{"formula": "MnTa3Se8", "sg": "Imm2, orthorhombic", "xc": "r2SCAN+rVV10", "maximum on-site magnetic moment [Bohr magnetons]": 2.94, "magnetic polarization J [T]": 0.06, "absolute spin polarisation at the Fermi level [%]": 20, "energy of the lowest non-ferromagnetic order relative to the ferromagnetic state [meV per magnetic atom]": -25}
{"formula": "Ti8Al", "sg": "I4/mmm, tetragonal", "xc": "DFT-r2SCAN", "remark": "the magnetic order is undecided", "maximum on-site magnetic moment [Bohr magnetons]": 0.40, "magnetic polarization J [T]": 0.00, "absolute spin polarisation at the Fermi level [%]": 0.00, "energy of the lowest non-ferromagnetic order relative to the ferromagnetic state [meV per magnetic atom]": -1}
{"formula": "Sr3ZnO", "sg": "Pm-3m, cubic", "xc": "DFT-r2SCAN", "maximum on-site magnetic moment [Bohr magnetons]": 0.11, "magnetic polarization J [T]": 0.00, "absolute spin polarisation at the Fermi level [%]": 0.00, "energy of the lowest non-ferromagnetic order relative to the ferromagnetic state [meV per magnetic atom]": -8}
{"formula": "ErMnNi4", "sg": "F-43m", "xc": "DFT-r2SCAN", "remark": "4f moments left out", "maximum on-site magnetic moment [Bohr magnetons]": 4.11, "magnetic polarization J [T]": 0.80, "absolute spin polarisation at the Fermi level [%]": 73, "energy of the lowest non-ferromagnetic order relative to the ferromagnetic state [meV per magnetic atom]": 28}
{"formula": "Y3CrO6", "sg": "R-3, rhombohedral", "xc": "DFT-r2SCAN", "remark": "the magnetic order is undecided", "maximum on-site magnetic moment [Bohr magnetons]": 2.49, "magnetic polarization J [T]": 0.00, "energy of the lowest non-ferromagnetic order relative to the ferromagnetic state [meV per magnetic atom]": 0.0}
{"formula": "TlMoF4", "sg": "C2/c", "xc": "r2SCAN+U", "maximum on-site magnetic moment [Bohr magnetons]": 1.71, "magnetic polarization J [T]": 0.00, "energy of the lowest non-ferromagnetic order relative to the ferromagnetic state [meV per magnetic atom]": -4}
{"formula": "Tm5Co2Au", "sg": "I4/mcm", "xc": "DFT-r2SCAN", "remark": "4f moments left out", "maximum on-site magnetic moment [Bohr magnetons]": 0.83, "magnetic polarization J [T]": 0.00, "absolute spin polarisation at the Fermi level [%]": 0.00, "energy of the lowest non-ferromagnetic order relative to the ferromagnetic state [meV per magnetic atom]": -11}
{"formula": "MnPd5", "sg": "P-62m, hexagonal", "xc": "DFT-r2SCAN", "remark": "the magnetic order is undecided", "maximum on-site magnetic moment [Bohr magnetons]": 4.23, "magnetic polarization J [T]": 0.73, "energy of the lowest non-ferromagnetic order relative to the ferromagnetic state [meV per magnetic atom]": 6}